Calculations on Ga2AlAs3 (space group P3m1) with HSE06 hybrid DFT yield a lattice parameter along the a axis of 4.008 Å, a c-axis length of 19.79 Å, a crystal density of 4.717 g/cm3, a mean nearest-neighbour distance of 2.458 Å, a minimum first-shell distance around Al of 2.455 Å and a d_max from Al to its first coordination shell of 2.472 Å.
Calculations on PbLi₂Se₂ (space group P3̄m1) with r2SCAN meta-GGA yield a harmonic mean of the directional hole effective masses of 0.500 m₀.
With r2SCAN meta-GGA, we obtain for GeSn₄C (space group Cm) (at 4.5 GPa) a lowest zone-center optical phonon frequency (negative if imaginary) of 25.30 1/cm.
With PET-OMAD-S+D3(BJ) (machine-learned potential), we obtain for HgMgSi₂As₃P (space group P1) (remark: without LO-TO splitting) a highest Γ-point phonon frequency of 469 1/cm.
With MEAM (force field), we obtain for L12 AlCo₃ an atomic volume of 11.9 Å³/atom.
With DFT (PBEsol), we obtain for TaScBa₂O₆ (space group I4/mmm) (on the lattice of Ba2YTaO6) (remark: without LO-TO splitting) a highest Γ-point phonon frequency of 731 1/cm.
With DFT (PBEsol), we obtain for MgPb3Sn2S6 (space group P3m1) (remark: without LO-TO splitting) a highest Γ-point phonon frequency of 274 1/cm.
With r2SCAN meta-GGA, we obtain for Ni₈MoCr (space group P4/m) (remark: without LO-TO splitting) a highest Γ-point phonon frequency of 280 1/cm.
With DFT (PBEsol), we obtain for Fr2CuAgTiS4 (space group C222) (-1% uniaxial strain along [010]) (remark: without LO-TO splitting) a highest Γ-point phonon frequency of 421 1/cm.
Calculations on BiCaO₂Cl (space group Cmcm) with PET-MAD-S 1.6 (machine-learned potential) yield an atomic volume of 18.7 Å³/atom.
Calculations on GaZn₃AlSe₆ (space group R3m) with rVV10 yield an atomic volume of 23.9 Å³/atom.
Calculations on TaInO₄ (space group P2₁/c) with r2SCAN meta-GGA yield a crystal density of 8.202 g/cm3, a mean nearest-neighbour distance of 1.956 Å, a lattice parameter along the a axis of 7.478 Å, a unit cell dimension b of 5.212 Å, a c-axis length of 7.615 Å and a lattice parameter β (conventional cell) of 101.0 °.
With r2SCAN meta-GGA, we obtain for Ni₂Y₃O₆ (space group I4/mmm) a formation energy from the elements of -2.83 eV per atom.
Calculations on Pd₂NiTi (space group P4/mmm) (at 3 GPa) with HSE06 hybrid DFT (remark: without LO-TO splitting) yield a highest Γ-point phonon frequency of 240 1/cm.
Calculations on Sc₂GeSe₄ (space group Fd3̄m) with DFT (PBEsol) yield a lowest zone-center optical phonon frequency (negative if imaginary) of 65.90 1/cm and an extraordinary minus ordinary refractive index of 0.000.
Calculations on AlZnIr₂ (space group I4/mmm) with WC yield a density of states within about 0.4 eV of the Fermi energy of 0.324 states/eV per atom.